DFT results

r2SCAN run on Mn2Ge (P63/mmc), Pt substituting for Mn (11-fold site), 1 in 24 finished: density of states within about 0.4 eV of the Fermi energy = 0.538 states/eV per atom, spin polarization near the Fermi level = -27.88 %, total magnetization of the cell = 76.36 μ_B, maximum atom-resolved spin moment = 3.659 μ_B
r2SCAN+rVV10 run on TaSn4Se10 (tantalum tin selenide) (P-3m1) finished: density of states within about 0.4 eV of the Fermi energy = 0.192 states/eV per atom
HSE06 run on intermetallic Pt4Ni3Ga (C2/m), neutral Ni vacancy (next to 4 Ni and 8 Pt), 32 atoms per supercell finished: density of states within about 0.4 eV of the Fermi energy = 0.283 states/eV per atom, spin polarization near the Fermi level = -22.48 %, total magnetization of the cell = 15.13 μ_B, maximum atom-resolved spin moment = 1.360 μ_B
r2SCAN run on Hf3VFe8 (R3m) (remark: doubtful) finished: density of states within about 0.4 eV of the Fermi energy = 0.654 states/eV per atom, spin polarization near the Fermi level = -27.08 %, maximum atom-resolved spin moment = 2.505 μ_B
HISS run on Hf5Si3 (hafnium silicide) (P6_3/mcm), Au on the Hf site (8-fold site), 1 of 20 replaced finished: density of states within about 0.4 eV of the Fermi energy = 0.377 states/eV per atom
WC run on ordered Mg2.5Zn0.5Ga (P6_3/mmc), Li on the Zn site, 1 of 6 replaced finished: density of states within about 0.4 eV of the Fermi energy = 0.282 states/eV per atom
r2SCAN run on La2Pt4ZnGa3 (P-4m2), neutral Ga vacancy (5-fold site), 30-atom cell finished: density of states within about 0.4 eV of the Fermi energy = 0.600 states/eV per atom
GAM run on CsMnVCl6 (P312) finished: density of states within about 0.4 eV of the Fermi energy = 0.458 states/eV per atom, spin polarization near the Fermi level = 100 %, maximum atom-resolved spin moment = 4.531 μ_B
LDA run on intermetallic NbPtCu3Ni (R3m) (remark: doubtful: the average over energy may be far from the value at the Fermi level itself, and can even change the other way) finished: density of states within about 0.4 eV of the Fermi energy = 0.524 states/eV per atom
HSE06 run on MgY3Sc3Se8 (R-3m), neutral Y vacancy, 30-atom cell finished: density of states within about 0.4 eV of the Fermi energy = 0.227 states/eV per atom
r2SCAN run on Ta2Si3C5 (Cm) finished: density of states within about 0.4 eV of the Fermi energy = 0.347 states/eV per atom
PBEsol run on ordered Zr0.375Ti0.625N (F222), P on the N site (site 2 of 5), 1 of 16 replaced finished: density of states within about 0.4 eV of the Fermi energy = 0.413 states/eV per atom
PBEsol run on ZrMnP (Pnma), Hf substituting for Zr, 25% Hf finished: density of states within about 0.4 eV of the Fermi energy = 0.542 states/eV per atom, spin polarization near the Fermi level = -22.65 %, total magnetization of the cell = 7.399 μ_B, maximum atom-resolved spin moment = 1.881 μ_B
rVV10 run on Ta2PdS6 (tantalum palladium sulfide) (C2/m) finished: density of states within about 0.4 eV of the Fermi energy = 0.131 states/eV per atom
HISS run on Sc4Sb2PS (P2/m), neutral Sc vacancy (next to 2 P, 1 S and 3 Sb), 32 atoms per supercell finished: density of states within about 0.4 eV of the Fermi energy = 0.194 states/eV per atom
PBEsol run on dinickel silicide (Pmmn), neutral Si-on-Ni antisite (13-fold site), 36 atoms per supercell finished: density of states within about 0.4 eV of the Fermi energy = 0.390 states/eV per atom
r2SCAN+D3(BJ)-ATM run on CaY2Ag6 (P6/mmm), neutral H interstitial, 27-atom cell finished: density of states within about 0.4 eV of the Fermi energy = 0.523 states/eV per atom
r2SCAN+rVV10 run on intermetallic Fe5Co2Ni (R3m), Ag on the Fe site (site 2 of 5), 1 of 20 replaced finished: density of states within about 0.4 eV of the Fermi energy = 0.616 states/eV per atom, spin polarization near the Fermi level = -53.73 %, total magnetization of the cell = 71.42 μ_B, maximum atom-resolved spin moment = 3.028 μ_B
BEEF-vdW run on AuBiAs (gold bismuth arsenide) (P2_13) finished: density of states within about 0.4 eV of the Fermi energy = 0.446 states/eV per atom
r2SCAN run on CuAu-type IrNb, Al on the Nb site, 12.5% Al substitution finished: density of states within about 0.4 eV of the Fermi energy = 0.511 states/eV per atom
PBEsol run on BaZn3Ga (I4mm), neutral Ba vacancy, 25-atom cell finished: density of states within about 0.4 eV of the Fermi energy = 0.525 states/eV per atom
r2SCAN run on TaNbC2 (P4/nmm), neutral C vacancy (next to 5 Nb and 1 Ta), 32-atom cell finished: density of states within about 0.4 eV of the Fermi energy = 0.309 states/eV per atom
r2SCAN+SOC run on intermetallic CaPdAl6 (P4/mmm), Cu on the Pd site, 1 of 4 replaced finished: density of states within about 0.4 eV of the Fermi energy = 0.258 states/eV per atom
r2SCAN run on intermetallic Ca2Au9Sn (C2/m) finished: density of states within about 0.4 eV of the Fermi energy = 0.354 states/eV per atom
WC run on Sc2InS4 (I41/amd), Se substituting for S, 1 in 16 finished: density of states within about 0.4 eV of the Fermi energy = 0.377 states/eV per atom
r2SCAN+rVV10 run on B2 NiMn (Pm-3m), W substituting for Mn, 1 in 16 finished: density of states within about 0.4 eV of the Fermi energy = 0.588 states/eV per atom, spin polarization near the Fermi level = -48.60 %, total magnetization of the cell = 72.42 μ_B, maximum atom-resolved spin moment = 3.861 μ_B
PBEsol run on intermetallic Co5NiIn2 (I4/mmm) finished: density of states within about 0.4 eV of the Fermi energy = 1.440 states/eV per atom, spin polarization near the Fermi level = -75.78 %, maximum atom-resolved spin moment = 1.389 μ_B
HSE06 run on Ti6CO2 (Pnnm), neutral C vacancy, 36-atom cell finished: density of states within about 0.4 eV of the Fermi energy = 0.420 states/eV per atom
HSE03 run on intermetallic CaNi4Sn2 (I4/mcm), Bi on the Sn site, 1 of 8 replaced finished: density of states within about 0.4 eV of the Fermi energy = 0.437 states/eV per atom
PBEsol run on intermetallic YbRhIn5 (P4/mmm), neutral Rh vacancy, 28 atoms per supercell (remark: doubtful: the average over energy may be far from the value at the Fermi level itself, and can even change the other way) finished: density of states within about 0.4 eV of the Fermi energy = 1.321 states/eV per atom
r2SCAN+rVV10 run on intermetallic Mg3Rh3Bi (R-3m), As on the Bi site, 1 of 4 replaced finished: density of states within about 0.4 eV of the Fermi energy = 0.412 states/eV per atom
PBEsol run on intermetallic La2IrAu3Ga4 (P-4m2), neutral Ga vacancy (site 1 of 3), 30 atoms per supercell finished: density of states within about 0.4 eV of the Fermi energy = 0.606 states/eV per atom